Computed values

Within r2SCAN, Al2O(P2O7) (Imm2) is found to have a magnetization M of 0.00 μB per atom.
Within HSE06, Cs2Cu3F12Li (R-3m, rhombohedral) is found to have a magnetization M of 0.00 μB per atom.
O3Sb2 (C2/c, monoclinic) was studied in r2SCAN+U+rVV10, where its magnetization M equals 0.00 μB per atom.
BeLiO4P (R3, rhombohedral) was studied in r2SCAN, where its magnetization M equals 0.00 μB per atom.
Zr3O2 (Cmc21) was studied in r2SCAN, where its magnetization M equals 0.00 μB per atom.
Within r2SCANh, BaCa2FeLaMnNb2O12 (Cc, monoclinic) is found to have a magnetization M of 0.00 μB per atom.
Within r2SCAN, Ta3BC2 (Cmcm) is found to have a magnetization M of 0.00 μB per atom.
Within r2SCAN+rVV10, AuSeTa (P2/m, monoclinic) is found to have a magnetization M of 0.00 μB per atom.
MoNi2Si2 (P21/m) was studied in r2SCAN, where its magnetization M equals 0.00 μB per atom.
Within r2SCAN, AlTaV2 (P4/mmm, tetragonal) is found to have a magnetization M of 0.00 μB per atom.
MnTiW8 (R-3m, rhombohedral) was studied in r2SCAN, where its magnetization M equals 0.00 μB per atom.
CMo3Ta3 (Cm, monoclinic) was studied in r2SCAN, where its magnetization M equals 0.00 μB per atom.